Computed values

Crystal, Symmetry, System, Functional, Remark, Result
the gas-phase ion-pair formation e⁻ + TiOBr → TiBr⁺ + O⁻ + e⁻, -, -, B2GP-PLYP-D3(BJ)//ωB97X-D3(BJ), not checked against measurements, thermochemical threshold energy at 0 K 12.75 eV
gaseous SiMe3(NiPr2), -, name: (diisopropylamino)trimethylsilane, ωB97X-D3(BJ), -, zero-point energy 8.410 eV
gas-phase dissociative electron attachment e⁻ + HfH(NMe2)2 → HfH(NMe2)⁻ + NMe2, -, -, B2GP-PLYP-D3(BJ)//ωB97X-D3(BJ), not checked against measurements; spin-contaminated, thermochemical threshold energy at 0 K 4.01 eV
GeSi3, "P-4m2, no. 115", "K_Si defect, ordered alloy, host site 2g (neighbors: 2 × Si, 2 × Ge, ⟨d⟩ = 2.38 Å)", DFT-HSE06, "may be too deep; unreliable, as a larger cell changes the relaxation energy greatly; this method missed its lab check on levels", relaxation energy (electron capture at charge +1) 0.16 eV; mean phonon energy (electron capture at charge +1) 26 meV
BH2OH on Mo(111), -, -, optB88-vdW//rev-vdW-DF2, the same calculation in rev-vdW-DF2 missed its lab check on binding energies, harmonic free energy of adsorption at 10 Pa (200 °C) -0.53 eV; harmonic free energy of adsorption at 10 Pa (300 °C) -0.27 eV; harmonic free energy of adsorption at 10 Pa (400 °C) -0.01 eV
3C-SiC (F-43m) with P on 6.25% of the C sites (3.0×10²¹ cm⁻³), -, "periodic array of neutral dopants, at the undoped r2SCAN lattice, no spin-orbit coupling", HSE06 on r²SCAN geometries, not checked against measurements, number of free electrons per dopant 1; calculated band gap of the undoped host 2.223 eV
a-InGaZnO (In:Ga:Zn = 2:1:3), -, "Zn atom (bonded to 4 O at 1.88 to 2.07 Å), quenched sample no. 1, free of defects", DFT-r2SCAN, such values missed their lab check; a learned potential made the glass, quadrupole coupling C_Q of ⁶⁷Zn -23.5 MHz; field-gradient asymmetry η 0.25
gas-phase reaction Ga(CH2Ph)Cl2 → GaCl2 + CH2Ph, -, -, a collision-limit estimate on ωB97M-V//PBE0-D3(BJ), not checked against measurements, log10 of an upper bound on the high-pressure rate constant in s⁻¹ (200 °C) -9.3; log10 of an upper bound on the high-pressure rate constant in s⁻¹ (300 °C) -4.2; log10 of an upper bound on the high-pressure rate constant in s⁻¹ (400 °C) -0.7